WC predicts that Rb2KBr3 [No. 164] has a heat of formation of -1.85 eV per atom.

hybrid DFT (HSE06) predicts that SrZrF6 [No. 67] (lattice parameters set to BaZrF6 values) has a calculated electronic band gap of 8.50 eV.